Calculated properties

crystal	space group	system	theory	calculated smallest valence-to-conduction band gap at the same k-point [eV]	measured
RbKAg2Se2	P-3m1	-	revM11	5.572	-
lithium tetrachlorogallate	I-4	-	MS2	5.545	-
Na3MoO3F3	R3	-	MVS	4.787	-
Mg2Cd3ZnTe6	C222	-	GLLB-SC	2.275	-
MgAl2GeN4	I-42m	-	vdW-DF-cx	3.260	-
CdHfN2	R-3m	+0.8% biaxial strain in the (0001) plane	SCAN+rVV10	2.537	-
chalcopyrite-ordered InGaAs2	-	-	HISS+SOC	0.984	Ga0.5In0.5As (alloy, F-43m): band gap 0.81 eV
CsCaCO3F	P-6m2	on the lattice of CsSrCO3F	DFT (PBEsol)	4.200	-
Al7As5Sb2	R3m	at 1.5 GPa	HSE06 hybrid DFT	1.524	-
BaIn2SnO6	R3	-	r2SCAN meta-GGA	1.879	-
CaWO4	I41/a	at 6 GPa	HSE06 hybrid DFT	5.789	-
NaPS	P21/m	-	WC	0.402	-
ScGaN2	P3m1	-4.5% uniaxial strain along [1-100]	GLLB-SC	3.681	-
InGa3P3As	Amm2	-1% uniaxial strain along [001]	B1WC	1.799	-
Cs2Pd3Se4	Fmmm	-	HSE06 hybrid DFT	2.229	-
SrPbSO6	P312	on the lattice of SrGeSO6	DSH	6.281	-